DFT (LDA) run on Zn26Cd in C2/m finished: density of electronic states g(E) within roughly 0.4 eV on either side of the Fermi level = 0.205 states/eV per atom
HISS run on Co2Al3Si in No. 227, Fe_Co center, 1 in 8 finished: density of electronic states g(E) within roughly 0.4 eV on either side of the Fermi level = 0.177 states/eV per atom
DFT-PBEsol run on Zr2RuGe2 in P4/mbm, neutral Ru vacancy, 30-atom cell finished: density of electronic states g(E) within roughly 0.4 eV on either side of the Fermi level = 0.447 states/eV per atom
LDA+U run on delafossite PdCoO2, As_O center, 1 in 14 (remark: doubtful) finished: density of electronic states g(E) within roughly 0.4 eV on either side of the Fermi level = 0.326 states/eV per atom
DFT-r2SCAN run on Y2PdAu3Ga4 in No. 21 finished: density of electronic states g(E) within roughly 0.4 eV on either side of the Fermi level = 0.443 states/eV per atom
DFT-PBEsol run on SrMg6Ge2 in No. 123 finished: density of electronic states g(E) within roughly 0.4 eV on either side of the Fermi level = 0.358 states/eV per atom
DFT-PBEsol run on SrY3Zn4 in No. 123, Sr_Y^0 center (site 1 of 3), 32-atom cell finished: density of electronic states g(E) within roughly 0.4 eV on either side of the Fermi level = 0.794 states/eV per atom
EV93 run on K3ZrNb2O9 in P-3m1, neutral K vacancy (site 1 of 2), 30-atom cell finished: density of electronic states g(E) within roughly 0.4 eV on either side of the Fermi level = 0.505 states/eV per atom
DFT-r2SCAN run on BaPd2Ag4 in No. 139, V_Pd^0 center, 28-atom cell finished: density of electronic states g(E) within roughly 0.4 eV on either side of the Fermi level = 0.299 states/eV per atom
DFT-r2SCAN run on Sc3Rh2PdGa3 in P31m, neutral Ga-on-Rh antisite, 27-atom cell finished: density of electronic states g(E) within roughly 0.4 eV on either side of the Fermi level = 0.578 states/eV per atom
SCAN+rVV10 run on Ba4ScNb3O12 in No. 229 finished: density of electronic states g(E) within roughly 0.4 eV on either side of the Fermi level = 0.252 states/eV per atom
DFT (LDA) run on YSi2 in No. 191, Pt_Si center, 1 in 16 finished: density of electronic states g(E) within roughly 0.4 eV on either side of the Fermi level = 0.431 states/eV per atom
r2SCAN+rVV10 run on NiCu7 in No. 10, V_Cu^0 center (site 3 of 5), 32-atom cell finished: density of electronic states g(E) within roughly 0.4 eV on either side of the Fermi level = 0.452 states/eV per atom
r2SCAN+SOC run on La6Sn2NO in No. 225, Bi_Sn center, 1 in 8 finished: density of electronic states g(E) within roughly 0.4 eV on either side of the Fermi level = 0.786 states/eV per atom
DFT-PBEsol run on Rh2ZnB in P21/m, neutral Zn vacancy, 32-atom cell finished: density of electronic states g(E) within roughly 0.4 eV on either side of the Fermi level = 0.443 states/eV per atom
DFT-PBEsol run on CaRhAsF in No. 129, V_As^0 center, 32-atom cell finished: density of electronic states g(E) within roughly 0.4 eV on either side of the Fermi level = 0.309 states/eV per atom